DFT results

At the DFT (r2SCAN) level, KCa$_4$(BO$_3$)$_3$ (No. 40) shows a stiffness matrix element C$_{11}$ of 193 GPa, a stiffness matrix element C$_{12}$ of 55.9 GPa, a stiffness matrix element C$_{13}$ of 56.2 GPa, a stiffness matrix element C$_{22}$ of 143 GPa, a stiffness matrix element C$_{23}$ of 75.1 GPa and a stiffness matrix element C$_{33}$ of 208 GPa. At the r²SCAN + SOC level, electrons in Ga2TiO5 (C2/c) shows a thermopower at 900 K for a doping level of 1e+18 cm⁻³ of -729 μV/K, a thermopower at 900 K for a doping level of 1e+19 cm⁻³ of -531 μV/K, a thermopower at 900 K for a doping level of 1e+20 cm⁻³ of -332 μV/K and a thermopower at 900 K for a doping level of 1e+21 cm⁻³ of -137 μV/K. According to DFT (r2SCAN), BaZn(SeO4)2 (R-3) (at 600 K) has a phonon frequency below which 50% of the heat is carried of 49 cm⁻¹ and a phonon frequency below which 90% of the heat is carried of 165 cm⁻¹. At the DFT (r2SCAN) level, LaAg$_3$P$_2$S$_8$ (No. 15) shows a vibrational Helmholtz energy A$_{vib}$ at 50 K of 39 meV per atom, a vibrational Helmholtz energy A$_{vib}$ at 100 K of 34 meV per atom, a vibrational Helmholtz energy A$_{vib}$ at 200 K of 14 meV per atom, a vibrational Helmholtz energy A$_{vib}$ at 298 K of -16 meV per atom, a vibrational Helmholtz energy A$_{vib}$ at 600 K of -148 meV per atom and a vibrational Helmholtz energy A$_{vib}$ at 1000 K of -381 meV per atom. At the r²SCAN and r²SCAN+rVV10 level, rhombohedral perovskite cesium germanium tribromide shows a frequency of the highest polar LO mode of 210 cm⁻¹. At the DFT (r2SCAN) level, LaYGa$_2$O$_6$ (No. 26) shows a static dielectric constant ε$_0$ of 22.3. At the DFT (r2SCAN) level, SrLa5F17 (P1) (remark: signs depend on the cell's orientation) shows a second-order non-linear optical coefficient d32 of 0.19 pm/V, a second-order non-linear optical coefficient d31 of -0.15 pm/V, a second-order non-linear optical coefficient d33 of -0.14 pm/V, a second-order non-linear optical coefficient d12 of 0.05 pm/V, a second-order non-linear optical coefficient d13 of 0.04 pm/V and a second-order non-linear optical coefficient d23 of -0.02 pm/V. At the r²SCAN+U level, K5NaCe2(SO4)6 (C2/m) shows a root-mean-square displacement of K along one axis at 0 K of 0.064 Å, a root-mean-square displacement of Na along one axis at 0 K of 0.065 Å, a root-mean-square displacement of Ce along one axis at 0 K of 0.035 Å, a root-mean-square displacement of S along one axis at 0 K of 0.044 Å and a root-mean-square displacement of O along one axis at 0 K of 0.065 Å. At the r²SCAN+rVV10 level, 1T-silicon ditelluride shows a highest lattice vibrational frequency of 332 cm⁻¹, a phonon band centre of 145 cm⁻¹, a Debye temperature from the first moment of the phonon density of states of 278 K, a largest gap in the vibrational density of states (VDOS) of 54 cm⁻¹, a zero-point vibrational energy (ZPVE) of 26.9 meV per atom and a specific heat at constant volume at 298 K of 0.251 J/g·K. According to DFT (r2SCAN), NdCuSi (No. 194) has a Tc for a Coulomb pseudopotential of 0.10 with 4f moments neglected of 0.11 K and a Tc for a Coulomb pseudopotential of 0.16 with 4f moments neglected of 0.00 K. According to HSE06 + SOC, p-type transport in alpha-Na$_2$PtO$_3$ (No. 15) has a thermopower at 300 K for a doping level of 1e+18 cm⁻³ of 730 μV/K, a thermopower at 300 K for a doping level of 1e+19 cm⁻³ of 532 μV/K, a thermopower at 300 K for a doping level of 1e+20 cm⁻³ of 335 μV/K and a thermopower at 300 K for a doping level of 1e+21 cm⁻³ of 154 μV/K. At the r²SCAN + SOC level, cubic lanthanum trihydride (remark: The undoped crystal's own electrons and holes change the coefficient by 10 μV/K or more up to 10¹⁸ per cm³ at 300 K, up to 10¹⁹ at 600 K and up to 10²⁰ at 900 K, and the second set's often at heavier doping and lower temperature too. Those values hang on the gap, and on giving electrons and holes the same relaxation time. r2SCAN usually makes a gap too narrow. HSE06 gives these bands a gap of 0.21 eV) shows a thermopower S (undoped, T = 300 K) of 39 μV/K, a thermopower S (undoped, T = 600 K) of 19 μV/K and a thermopower S (undoped, T = 900 K) of 6 μV/K. At the DFT (r2SCAN) level, chalcopyrite BeSnP$_2$ shows an axial strain ε$_a$ (%) at a volume strain of 1% of 0.33 and a % change in c per 1% change in cell volume of 0.33. According to DFT (r2SCAN), AsPO$_5$ (No. 15) has a static dielectric constant ε$_0$ of 8.9. According to DFT (r2SCAN), Ca$_2$PtN$_2$ (No. 139) (600 K) has a κ$_{ph}$ of 4.6 W/(m·K), a monoisotopic lattice thermal conductivity of 4.6 W/(m·K), a lattice thermal conductivity of a polycrystal with 100 nm grains of 3.1 W/(m·K), a thermal diffusivity α (lattice only) of 1.9 mm²/s, a C$_V$ per unit volume of 2.45 MJ/(m³ K) and a mode-heat-capacity-weighted average anharmonic linewidth as a percentage of frequency of 3.0. According to HSE06 + SOC, holes in Li2O (Pnma) has a thermopower at 900 K for a doping level of 1e+18 cm⁻³ of 843 μV/K, a thermopower at 900 K for a doping level of 1e+19 cm⁻³ of 645 μV/K, a thermopower at 900 K for a doping level of 1e+20 cm⁻³ of 447 μV/K and a thermopower at 900 K for a doping level of 1e+21 cm⁻³ of 255 μV/K. At the PBEsol + SOC level, LaSn (Cmcm) shows an energy of the highest-frequency phonon mode of 18 meV. At the r²SCAN+U+rVV10 level, MnPO$_3$F·2H$_2$O (No. 2) shows a Mn-projected mean phonon frequency of 187 cm⁻¹, a H-projected mean phonon frequency of 1671 cm⁻¹, a P-projected mean phonon frequency of 638 cm⁻¹, an O-projected mean phonon frequency of 461 cm⁻¹ and a F-projected mean phonon frequency of 351 cm⁻¹. At the r²SCAN + SOC level, p-type transport in hafnium disulphide (No. 166) (remark: The undoped crystal's own electrons and holes change the coefficient by 10 μV/K or more up to 10¹⁸ per cm³ at 900 K, and the second set's often at heavier doping and lower temperature too. Those values hang on the gap, and on giving electrons and holes the same relaxation time. r2SCAN usually makes a gap too narrow. HSE06 gives these bands a gap of 1.75 eV) shows a thermopower at 900 K for a doping level of 1e+18 cm⁻³ of 695 μV/K, a thermopower at 900 K for a doping level of 1e+19 cm⁻³ of 529 μV/K, a thermopower at 900 K for a doping level of 1e+20 cm⁻³ of 332 μV/K and a thermopower at 900 K for a doping level of 1e+21 cm⁻³ of 146 μV/K. According to r²SCAN + SOC, p-type transport in lithium lanthanum tetraphosphate (No. 15) (remark: The holes are so heavy that they may hop rather than move in bands, which the calculation assumes) has a thermopower at 900 K for a doping level of 1e+18 cm⁻³ of 897 μV/K, a thermopower at 900 K for a doping level of 1e+19 cm⁻³ of 699 μV/K, a thermopower at 900 K for a doping level of 1e+20 cm⁻³ of 500 μV/K and a thermopower at 900 K for a doping level of 1e+21 cm⁻³ of 301 μV/K. At the DFT (r2SCAN) level, Ba2InO3Br (P4/nmm) shows a highest lattice vibrational frequency of 619 cm⁻¹, a highest longitudinal-optic mode frequency at the Brillouin zone centre of 619 cm⁻¹, a phonon band centre of 205 cm⁻¹, a Debye temperature from the first moment of the phonon density of states of 393 K, a largest gap in the vibrational density of states (VDOS) of 0 cm⁻¹ and a zero-point vibrational energy (ZPVE) of 38.1 meV per atom. According to DFT (r2SCAN), CoNiSi$_4$ (No. 166) has a λ$_{ep}$ of 0.22, a relative contribution of the three lowest phonon branches to λ of 30 %, a superconducting T$_c$ of 0.00 K, a superconducting Tc from anisotropic theory of 0.00 K, an electronic specific heat coefficient γ including electron-phonon enhancement of 2.9 mJ/(K² mol of formula units) and a N(E$_F$) for both spins of 0.17 per eV per atom. According to r²SCAN+rVV10, BaSr2Te3 (P-3m1) (at 300 K) has a lattice thermal conductivity κ$_L$ in the a direction of 6.7 W/(m·K), a lattice thermal conductivity κ$_l$ in the b direction of 6.7 W/(m·K) and a c-axis phonon thermal conductivity k$_{ph}$ of 6.9 W/(m·K). At the HSE06 + SOC level, YNbRh2Sb2 (Pmn21) shows an intrinsic Seebeck coefficient at 600 K with DOS scattering of 105 μV/K and an intrinsic Seebeck coefficient at 900 K with DOS scattering of 97 μV/K. According to DFT (r2SCAN), CdBeSe$_2$ (No. 122) has a maximum thickness-shear electromechanical coupling coefficient k² of 0.2 %, a highest transverse thin-film piezoelectric coefficient e$_{31}$,f of 0.09 C m⁻² and a maximum piezoelectric energy-harvesting figure of merit (FOM) of 0.1 GPa. At the DFT (r2SCAN) level, CaSnTeO6 (P312) (remark: signs depend on the cell's orientation) shows a piezoelectric coefficient e14 of -0.08 C m⁻² and a piezoelectric coefficient e22 of 0.17 C m⁻². According to r²SCAN + SOC, electrons in the conduction band of CuNb$_{13}$O$_{33}$ (No. 12) (remark: The undoped crystal's own electrons and holes change the coefficient by 10 μV/K or more up to 10¹⁸ per cm³ at 900 K, and the second set's often at heavier doping and lower temperature too. Those values hang on the gap, and on giving electrons and holes the same relaxation time. r2SCAN usually makes a gap too narrow. HSE06 gives these bands a gap of 1.96 eV) has a thermopower at 900 K for a doping level of 1e+18 cm⁻³ of -544 μV/K, a thermopower at 900 K for a doping level of 1e+19 cm⁻³ of -421 μV/K, a thermopower at 900 K for a doping level of 1e+20 cm⁻³ of -227 μV/K and a thermopower at 900 K for a doping level of 1e+21 cm⁻³ of -82 μV/K. According to r²SCAN+rVV10, Hg$_4$Te$_3$Se (No. 31) has a Hg–Se nearest-neighbor distance of 2.67 Å and a Hg–Te nearest-neighbor distance of 2.81 Å. At the DFT (r2SCAN) level, SnO2 (Pbcn) shows a root-mean-square displacement of Sn along one axis at 298 K of 0.054 Å and a root-mean-square displacement of O along one axis at 298 K of 0.073 Å. According to r²SCAN + SOC, niobium phosphide (No. 109) (remark: The undoped crystal's own electrons and holes change the coefficient by 10 μV/K or more up to 10²⁰ per cm³ at 300 K, up to 10²⁰ at 600 K and up to 10²¹ at 900 K, and the second set's often at heavier doping and lower temperature too. Those values, of which some even have their sign reversed, hang on the overlap, and on giving electrons and holes the same relaxation time. r2SCAN can close a real gap. HSE06 gives these bands no gap) has a thermopower S (undoped, a direction, 300 K) of -28 μV/K, a thermopower S (undoped, a direction, 600 K) of -15 μV/K, a thermopower S (undoped, a direction, 900 K) of -12 μV/K, an intrinsic c-axis thermopower at 300 K of -9 μV/K, an intrinsic c-axis thermopower at 600 K of -4 μV/K and an intrinsic c-axis thermopower at 900 K of -18 μV/K. According to DFT (r2SCAN), half-Heusler ZrIrAs (F-43m) has an Ir–As nearest-neighbor distance of 2.65 Å and a Zr–Ir nearest-neighbor distance of 2.65 Å. According to DFT (r2SCAN), KCuNpS$_3$ (No. 63) (300 K) has a frequency below which phonons contribute 50% of κ$_L$ in 100 nm grains of 53 cm⁻¹ and a frequency below which phonons contribute 90% of κ$_L$ in 100 nm grains of 99 cm⁻¹.